Task: estimate the r2SCAN meta-GGA result for CaY2HfO6 [R3] (remark: signs depend on the cell's orientation).
Answer: bare electronic contribution to r13 -0.13 pm/V, bare electronic contribution to r11 -0.18 pm/V, bare electronic contribution to r33 0.06 pm/V, bare electronic contribution to r51 -0.14 pm/V, bare electronic contribution to r22 0.00 pm/V and bare electronic contribution to r41 0.00 pm/V

Q: What does r2SCAN meta-GGA give for the Sc-Nb-Pt-Sn compound ScNbPt2Sn2 [Pmn21, no. 31] (remark: signs depend on the cell's orientation)?
A: The bare electronic contribution to r51 is 0.20 pm/V, the bare electronic contribution to r13 is 0.20 pm/V, the bare electronic contribution to r42 is 0.24 pm/V, the bare electronic contribution to r23 is 0.24 pm/V and the bare electronic contribution to r33 is 0.30 pm/V.

Task: estimate the r2SCAN meta-GGA result for 3C-SiC [F-43m] (remark: signs depend on the cell's orientation).
Answer: bare electronic contribution to r41 -0.89 pm/V

Task: estimate the r2SCAN meta-GGA result for NdP3O9·3H2O [P-6, no. 174] (remark: signs depend on the cell's orientation).
Answer: bare electronic contribution to r22 0.15 pm/V and bare electronic contribution to r11 0.05 pm/V

Task: estimate the r²SCAN and r²SCAN+rVV10 result for ZnBeTe2 [Pmn21] (remark: signs depend on the cell's orientation).
Answer: bare electronic contribution to r33 -2.44 pm/V, bare electronic contribution to r23 0.75 pm/V, bare electronic contribution to r13 0.72 pm/V, bare electronic contribution to r42 0.76 pm/V and bare electronic contribution to r51 0.71 pm/V

Task: estimate the r2SCAN meta-GGA result for the gallium aluminum nitride GaAl3N4 [Pm, no. 6] (remark: signs depend on the cell's orientation).
Answer: bare electronic contribution to r11 0.36 pm/V, bare electronic contribution to r31 0.08 pm/V, bare electronic contribution to r21 0.06 pm/V, bare electronic contribution to r62 0.06 pm/V, bare electronic contribution to r53 0.08 pm/V and bare electronic contribution to r23 0.15 pm/V

Q: What does r²SCAN and r²SCAN+rVV10 give for the mercury cadmium telluride HgCd7Te8 [F-43m, no. 216] (remark: signs depend on the cell's orientation)?
A: The bare electronic contribution to r41 is 6.18 pm/V.

Q: What does r2SCAN meta-GGA give for CaTiTeO6 [P312, no. 149] (remark: signs depend on the cell's orientation)?
A: The bare electronic contribution to r22 is -0.71 pm/V and the bare electronic contribution to r41 is 0.00 pm/V.

Q: What does r2SCAN meta-GGA give for La2Ti2O7 [Cmc21] (remark: signs depend on the cell's orientation)?
A: The bare electronic contribution to r33 is -1.38 pm/V, the bare electronic contribution to r51 is -1.02 pm/V, the bare electronic contribution to r13 is -0.98 pm/V, the bare electronic contribution to r23 is 0.21 pm/V and the bare electronic contribution to r42 is 0.20 pm/V.

Task: estimate the r2SCAN meta-GGA result for GaAl3P4 [P-43m] (remark: signs depend on the cell's orientation).
Answer: bare electronic contribution to r41 -1.45 pm/V

Task: estimate the r²SCAN and r²SCAN+rVV10 result for the bismuth gallium sulfide Bi3GaS6 [Cmc21, no. 36] (remark: signs depend on the cell's orientation).
Answer: bare electronic contribution to r42 -0.99 pm/V, bare electronic contribution to r23 -1.02 pm/V, bare electronic contribution to r33 1.27 pm/V, bare electronic contribution to r51 -0.84 pm/V and bare electronic contribution to r13 -0.82 pm/V

Task: estimate the r2SCAN meta-GGA result for chalcopyrite CdSiAs2 [I-42d] (remark: signs depend on the cell's orientation).
Answer: bare electronic contribution to r63 -3.95 pm/V and bare electronic contribution to r41 -3.99 pm/V

Q: What does r²SCAN and r²SCAN+rVV10 give for the aluminum telluride Al7Te10 [R32, no. 155] (remark: signs depend on the cell's orientation)?
A: The bare electronic contribution to r11 is -0.80 pm/V and the bare electronic contribution to r41 is 0.00 pm/V.

Q: What does r2SCAN meta-GGA give for BaSr11Al4O16F4 [P422] (remark: signs depend on the cell's orientation)?
A: The bare electronic contribution to r41 is 0.00 pm/V.

Q: What does r²SCAN and r²SCAN+rVV10 give for Bi2Te2S [R3m, no. 160] (remark: signs depend on the cell's orientation)?
A: The bare electronic contribution to r33 is -2.48 pm/V, the bare electronic contribution to r22 is -2.15 pm/V, the bare electronic contribution to r51 is -2.15 pm/V and the bare electronic contribution to r13 is -1.30 pm/V.

Q: What does r2SCAN meta-GGA give for Mg2ZnSeS2 [Cmc21] (remark: signs depend on the cell's orientation)?
A: The bare electronic contribution to r42 is 0.43 pm/V, the bare electronic contribution to r23 is 0.45 pm/V, the bare electronic contribution to r51 is 0.37 pm/V, the bare electronic contribution to r33 is -0.69 pm/V and the bare electronic contribution to r13 is 0.38 pm/V.

Q: What does r2SCAN meta-GGA give for Ga7BN8 [Cm, no. 8] (remark: signs depend on the cell's orientation)?
A: The bare electronic contribution to r11 is 0.33 pm/V, the bare electronic contribution to r42 is 0.05 pm/V, the bare electronic contribution to r21 is -0.20 pm/V, the bare electronic contribution to r62 is -0.19 pm/V, the bare electronic contribution to r23 is 0.05 pm/V and the bare electronic contribution to r31 is -0.22 pm/V.

Q: What does r²SCAN and r²SCAN+rVV10 give for SrLaAsS [R3m, no. 160] (remark: signs depend on the cell's orientation)?
A: The bare electronic contribution to r33 is -1.69 pm/V, the bare electronic contribution to r13 is 0.45 pm/V, the bare electronic contribution to r22 is -1.30 pm/V and the bare electronic contribution to r51 is 0.53 pm/V.

Task: estimate the r2SCAN meta-GGA result for Ta3AsP6O24 [R3] (remark: signs depend on the cell's orientation).
Answer: bare electronic contribution to r33 -0.64 pm/V, bare electronic contribution to r13 0.20 pm/V, bare electronic contribution to r51 0.21 pm/V, bare electronic contribution to r11 0.06 pm/V, bare electronic contribution to r41 0.00 pm/V and bare electronic contribution to r22 0.35 pm/V

Q: What does r2SCAN meta-GGA give for Hf3SiO8 [I-42m] (remark: signs depend on the cell's orientation)?
A: The bare electronic contribution to r41 is -0.55 pm/V and the bare electronic contribution to r63 is -0.52 pm/V.

Task: estimate the r2SCAN meta-GGA result for half-Heusler VRuSb (remark: signs depend on the cell's orientation).
Answer: bare electronic contribution to r41 -0.30 pm/V

Task: estimate the r2SCAN meta-GGA result for Mg2CdZnS4 [I-42m] (remark: signs depend on the cell's orientation).
Answer: bare electronic contribution to r63 1.00 pm/V and bare electronic contribution to r41 1.03 pm/V

Q: What does r2SCAN meta-GGA give for BaNb2O6 [C2221] (remark: signs depend on the cell's orientation)?
A: The bare electronic contribution to r63 is -0.14 pm/V, the bare electronic contribution to r52 is -0.16 pm/V and the bare electronic contribution to r41 is -0.15 pm/V.

Task: estimate the r2SCAN meta-GGA result for Sr2GeO4 [Pna21, no. 33] (remark: signs depend on the cell's orientation).
Answer: bare electronic contribution to r33 0.01 pm/V, bare electronic contribution to r13 -0.05 pm/V, bare electronic contribution to r42 0.02 pm/V, bare electronic contribution to r23 0.02 pm/V and bare electronic contribution to r51 -0.05 pm/V